First-principles data

Calculations on trigonal CaLaPd2As2 in P-3m1, #164 (-0.75% biaxial strain in the (0001) plane) with r²SCAN yield an atomic volume of 21.7 A^3/atom.

With GGA-PBEsol, we obtain for Co2AgCuAl6 in P3m1 (at 3 GPa) an atomic volume of 14.3 A^3/atom.

With LAK, we obtain for tetragonal ordered Hg0.6Zn0.4S in I-4m2, #119 an atomic volume of 24.4 A^3/atom.

With r²SCAN, we obtain for trigonal Pb3Sn3S4Se2 in P3m1, #156 (-2% uniaxial strain along [11-20]) (remark: doubtful: the cells may differ in a second way, such as a distortion that only some of them made, so their differences needn't come from the stated change) an atomic volume of 26.7 A^3/atom.